First-principles data

Na4AlGa3P4H4 (Cm) was studied in DFT-PBEsol, where its volume per atom equals 17 Å³/atom. Within DFT-r2SCAN, the (101) surface of Hf2Au3 (P4/nmm) (10.2 Å film) is found to have a workfunction of 3.9 eV. Within DFT (LDA), a neutral Pd-site vacancy (V_Pd) (13-fold site) in yttrium palladium boride Y2Pd6B (P4/mmm) (36-atom cell) is found to have an electronic density of states near the Fermi level (within about 0.4 eV) of 0.359 states/eV per atom. Within DFT-r2SCAN, the (100) surface of lanthanum nickel telluride La5NiTe2 (Pbam) (4.0 Å film) is found to have a mean distance to the closest neighbouring atom of 2.946 Å, a vertical distance between the film's topmost and bottommost nuclei of 2.887 Å and a smallest interatomic separation of 2.704 Å. Within DFT-PBEsol, a neutral O interstitial in FeCo14Ge (P4/mmm) (32-atom cell) is found to have a maximum host-atom displacement of 0.316 Å. Within r2SCAN+D3(BJ)-ATM, SrMo15 intermetallic (R-3m) (close pair) is found to have an electronic density of states near the Fermi level (within about 0.4 eV) of 0.594 states/eV per atom. A neutral Zn-site vacancy (V_Zn) (site 2 of 3) in magnesium zinc oxide MgZn5O6 (P2) (24-atom cell) was studied in DFT-HSE06, where its calculated widest gap in the density of states around EF equals 1.413 eV, its calculated gap between the highest occupied and lowest unoccupied levels equals 0.954 eV, its total spin magnetic moment of the cell equals 1.999 μ_B and its largest local magnetic moment (spin contribution) equals 0.419 μ_B. Within PET-OMat-S (machine-learned potential), Mg12PdIn3 intermetallic (P4/mmm) is found to have an elastic modulus C44 of 22.51 GPa and a Hill-averaged Poisson ratio of 0.320.